With r2SCAN, we obtain for the recoil ejection of SiF3 from the surface of HF-modified H-Si(111) (originally one H on each top Si, 5.2 HF/nm² added) (whole SiF$_{3}$ group kicked along the outward surface normal, 1 Si–Si bond to the surface, group's Si atom 1.13 Å below the topmost atom, 1.15 nm² cell, 0 K) a length of its Si-Si bond to the surface (before the kick) of 2.33 Å, a mean Si-F bond length within the group (before the kick) of 1.59 Å and a summed Bader atomic charges of the moiety before the momentum kick of -0.44 e.